Calculated properties

## MnFe3Si4 in R3, (10-11) surface, slab: large
RPBE results
H adsorption energy (RPBE): -0.25 eV
S adsorption energy (RPBE): -1.33 eV
hydrogen adsorption energy minus sulfur adsorption energy calculated with the RPBE functional: 1.08 eV

## rock salt HfN(100) surface
RPBE results
H adsorption energy (RPBE): -0.41 eV

## barium iron nitride Ba3Fe3N5 in P-1, (100) surface plane
RPBE results
H adsorption energy (RPBE): -0.17 eV

## La-Y-Sn compound LaYSn6 in Fm-3m, (111) surface plane, slab: large
RPBE results
H adsorption energy (RPBE): 0.41 eV
*CO adsorption energy ΔE from RPBE: -0.64 eV
RPBE adsorption energy of H relative to that of CO: 1.05 eV

## palladium copper antimonide Pd12Cu3Sb4 in P6_3/m, (0001) surface plane
RPBE results
H adsorption energy (RPBE): -0.39 eV
S adsorption energy (RPBE): -1.05 eV
hydrogen adsorption energy minus sulfur adsorption energy calculated with the RPBE functional: 0.66 eV

## manganese tin nitride Mn2SnN3 in Cmc2_1, (110) surface plane, slab: large
RPBE results
H adsorption energy (RPBE): -0.60 eV
Cl adsorption energy (RPBE): -0.38 eV
hydrogen adsorption energy minus chlorine adsorption energy calculated with the RPBE functional: -0.23 eV

## barium lanthanum palladium telluride Ba2La12PdTe13 in R-3, (3-1-24) surface plane
RPBE results
H adsorption energy (RPBE): -0.49 eV

## sodium calcium tantalum oxide Na3Ca2TaO6 in Fddd, (103) surface plane
RPBE results
H adsorption energy (RPBE): 0.56 eV

## MgCr3N4 in P21/m, (100) surface, slab: large
RPBE results
H adsorption energy (RPBE): -0.42 eV
Cl adsorption energy (RPBE): -0.95 eV
hydrogen adsorption energy minus chlorine adsorption energy calculated with the RPBE functional: 0.52 eV

## MgO8Pb2Sn2Zn7(001) surface in P1
RPBE results
remark: relaxed again to a volume 10% larger than its try's
H adsorption energy (RPBE): 0.45 eV
*OH adsorption energy ΔE from RPBE: 0.37 eV
RPBE adsorption energy of H relative to that of OH: 0.08 eV

## Ag2As7In8Te3(010) surface in C2, slab: large
RPBE results
H adsorption energy (RPBE): -0.48 eV
Cl adsorption energy (RPBE): -0.35 eV
hydrogen adsorption energy minus chlorine adsorption energy calculated with the RPBE functional: -0.14 eV

## Cu4Ge2PdRh4Zn7 in P4/mmm
RPBE results
H adsorption energy (RPBE): -0.16 eV

## Mn4Ni7Si6 in Im-3m, (111) surface, slab: large
RPBE results
H adsorption energy (RPBE): -0.39 eV
*CH3 adsorption energy ΔE from RPBE: 0.41 eV
RPBE adsorption energy of H relative to that of CH3: -0.80 eV

## nickel platinum silicide NiPt3Si4 in P2_1/m, (012) surface plane
RPBE results
H adsorption energy (RPBE): -0.64 eV
S adsorption energy (RPBE): -0.77 eV
hydrogen adsorption energy minus sulfur adsorption energy calculated with the RPBE functional: 0.13 eV

## Ca-Pd-Au compound Ca2PdAu in P4/mmm, (102) surface plane
RPBE results
remark: relaxed again to a volume 8% larger than its try's
H adsorption energy (RPBE): -0.27 eV
*CO adsorption energy ΔE from RPBE: -0.60 eV
RPBE adsorption energy of H relative to that of CO: 0.33 eV

## Ni-Ir-Sn compound NiIrSn in P6_3/mmc, (11-20) surface plane
RPBE results
H adsorption energy (RPBE): -0.54 eV